Calculated properties

MgPbSSe (P3m1, No. 156) | MACE-MPA-0 (machine-learned potential) | lowest zone-center optical phonon frequency (negative if imaginary): 35.05 1/cm
Ge3Sb4 (P63/m) | PET-MAD-S 1.6 (machine-learned potential) | V/N: 34 Å³/atom
Hf2SSe2Te (Cm, No. 8) | vdW-DF-C09 | heat of formation: -1.4 eV atom⁻¹
In3Al3P5As (Pmm2, No. 25) | GFN1-xTB (tight binding) (remark: without LO-TO splitting) | highest phonon wavenumber at q = 0 (without LO–TO splitting): 398 1/cm
rock-salt InP (Fm-3m, No. 225) | GFN1-xTB (tight binding) | G_VRH: 51.13 GPa | aggregate Young's modulus Y (VRH): 130.9 GPa | C11: 259.1 GPa | C12: 19.69 GPa | C44: 26.48 GPa; vs observed: InP (F-43m): shear modulus 34 GPa, Young's modulus 86 GPa
CHf2O6 (C2, No. 5) | PBEsol | effective mass of electrons: 1.59 mₑ
ZnSbS (Pnma, No. 62) | r2SCAN | ρ: 4.658 g/cm³ | average distance from each atom to its closest neighbor: 2.440 angstrom | lattice constant a: 13.40 angstrom | cell length b: 3.928 angstrom | length of lattice vector c: 5.939 angstrom | ⟨d⟩ from the Sb site to its 4 NNs: 2.859 angstrom
wurtzite AlN (P63mc) | GW (G0W0 from PBE) | theoretical energy band gap: 5.8 eV; vs observed: band gap 6.2 eV (adamantine, 300 K)